Computed values

hybrid DFT (HSE06) run on wurtzite ZnO, Li interstitial (Li_i) finished: net spin moment (charge +1) = 0 μB